Simulation summary

crystal	symmetry	case	method	remark	result
α-quartz silicon dioxide	-	$\mathrm{Al_{Si}}$–$\mathrm{Ge_{Si}}$ complex, charge 0, spin 1/2, about C1 symmetry, nucleus: Al with 4 O at 1.69 to 1.84 Å, part of the defect, 1.84 Å from the atom with the most spin	r2SCAN on HSE06 geometries	HSE06, which gave the structure, may spread the hole too far	quadrupole coupling constant C$_Q$(²⁷Al) 13.9 MHz; local spin population from Voronoi analysis -0.013 electrons
germanium-I	-	$\mathrm{F_{i}}$–$\mathrm{O_{i}}$ complex, at the measured lattice, charge +1, atom: Ge with 1 O at 1.78 Å, 1 F at 1.88 Å and 2 Ge at 2.41 Å, 1.8 Å from the defect	r2SCAN ΔSCF	such values missed their lab check; one k-point can split like atoms by about 0.3 eV; it made Ge-O's shifts about four times too small	Ge 2p BE shift vs. pristine crystal 1.31 eV
MgF$_2$(110)	-	reaction Mg* + F* + Hacac(g) → Mg(acac)* + HF(g) at a top Mg atom (originally bonded to 5 F), 1.58 nm² cell	r2SCAN+rVV10	not checked against measurements	reaction energy of the ligand's uptake -0.35 eV
vapor-phase elimination of atomic H from SiHClBr to give SiClBr	-	-	CCSD(T)//ωB97X-D3(BJ)	not checked against measurements	bond cleavage energy at 0 K 2.00 eV
trigonal Ni$_2$Al$_3$	P$\bar{3}$m1	Al_Ni–V_Ni defect complex	PBEsol + transition-state theory with r2SCAN vibrations	the same calculation in r2SCAN missed its lab check on diffusion in compounds; a lower path may exist	log10 D$_{defect}$ (cm²/s) at 300 °C, in-plane (⊥ c) -21.2
amorphous Ga-Zn-O with Ga:Zn = 2:1	-	O atom (bonded to 2 Ga and 1 Zn; 3.76 Å from the defect) at interstitial H (charge -1; as a hydroxyl; nearest metals Ga at 2.4 Å, Zn at 2.4 Å, Ga at 2.7 Å, Ga at 2.9 Å and Ga at 2.9 Å)	HSE06 on r2SCAN geometries	such values missed their lab check; a learned potential made the glass; metals trap two of the electrons, and in HSE06 such forms are almost never as stable as charge +1; includes a lasting rearrangement of the glass	¹⁷O QCC (C_Q) 5.52 MHz
oxygen vacancy near the a-HfO$_2$/a-InGa$_3$Zn$_2$O$_8$ interface	-	2.5 Å into the amorphous InGa3Zn2O8 from interface 1, at a site bonded to 2 Ga + 1 In, Fermi level at the VBM of amorphous InGa3Zn2O8, against O2 molecules	r2SCAN meta-GGA	one site in one model; not converged with the cell's size; not checked against measurements	formation energy of the defect with charge q = +1 1.89 eV
clean W(110) surface	-	reaction [C2H5O]* + Hf(NMe2)4 → NMe2* + [C2H5O]Hf(NMe2)3 (Hf(NMe2)4 = tetrakis(dimethylamido)hafnium) at a full inhibitor layer of ethanol (bound by EtOH → C2H5O* + ½ H2; 6.7 per nm²), less one molecule per cell,, 1.48 nm² cell	optB88-vdW//r2SCAN+rVV10	not checked against measurements; from a constrained structure, not a true saddle; the reference layer relaxed to a lower form	ΔE‡ relative to the separated reactants 2.87 eV
orthorhombic Li$_4$Ba$_3$Sb$_4$	Immm	r2SCAN structure, axes a < b < c	PBEsol + Boltzmann transport with a constant mean free path	the same calculation in r2SCAN missed its lab check; without dispersion, so weakly bound layers or chains may lie too far apart; it has a gap, or nearly one, in some functional, so may be no metal; so anisotropic that a polycrystal's value can lie far from the mean	apparent carrier concentration from the magnitude of the mean Hall coefficient at 295 K 0.0438 ×10²² cm⁻³; Hall mobility at 295 K normalized to a 1 nm mean free path 10.6 cm² V⁻¹ s⁻¹
reaction CoCl2(g) + CH3OH(g) → Co(s) + HCHO(g) + 2 HCl(g)	-	-	rev-vdW-DF2	this method missed its lab check, putting depositions too far uphill	ΔE$_{rxn}$ (electronic) -0.33 eV; Gibbs reaction energy at 200 °C, all gases at 1 bar each -1.02 eV; Gibbs reaction energy at 300 °C, all gases at 1 bar each -1.12 eV; Gibbs reaction energy at 400 °C, all gases at 1 bar each -1.21 eV
the gas-phase addition MoO2I2 + CH3OH → Mo(OHCH2O)(OH)I2	-	-	r2SCAN-D4//ωB97X-D3(BJ)	not checked against measurements	reaction enthalpy ΔH$_r$ (298 K) 51.0 kJ/mol
ferroelectric t-BaTiO$_3$(001) (P4mm) between (001)-oriented platinum plates with no voltage across them	-	17 cation planes thick, ending in TiO2, at -1% biaxial strain, fcc Pt strained to fit the film, abrupt single-domain model	PBEsol with a finer k-mesh on r2SCAN+rVV10 geometries	the same calculation in r2SCAN+rVV10 missed its lab check; sensitive to the k-mesh; carriers spilled into the film in r2SCAN+rVV10, so barriers and fields reflect a pinned band edge, not the interface; includes any change in the interface's bonding	electron barrier change ΔΦ$_n$ upon polarization switching (away from the electrode minus toward it) 0.57 eV